Simulation summary

Task: estimate the DFT (r2SCAN) result for an O atom (bonded to 2 In and 1 Zn; 2.77 Å from the defect) at an O vacancy holding two H (charge 0; as two H on metals; the missing O was bonded to 1 In, 1 Ga and 1 Zn; nearest metals Ga at 1.7 Å, Zn at 1.8 Å, In at 2.7 Å, Zn at 2.8 Å and In at 3.5 Å) in amorphous InGaZnO4 of low density (5.24 g/cm³) (remark: not checked against measurements; a learned potential made the glass; with the core hole its sign may differ).
Answer: O 1s binding energy shift in the initial-state approximation, relative to the O mean in the pristine film 0.18 eV and initial-state oxygen 1s core-electron binding energy minus that of the same atom without the defect 0.17 eV